Simulation summary

| formula | symmetry | system | functional | density of electronic states g(E) within roughly 0.2 eV on either side of the Fermi level [states/eV per atom] |
|---|---|---|---|---|
| Au5Al | P4/mmm, no. 123 | (001) plane strained biaxially by -0.8% | r2SCAN+D3(BJ) | 0.268 |
| Hf4Mn | I4/m, no. 87 | keeping the Ta4Mn lattice | hybrid DFT (HSE06) | 0.630 |
| Ni5GaSe2 | I4/mmm, no. 139 | (001) plane strained biaxially by -2% | hybrid DFT (HSE06) | 0.257 |
| TiSSe | Cm, no. 8 | keeping the VSSe lattice | rev-vdW-DF2 | 0.364 |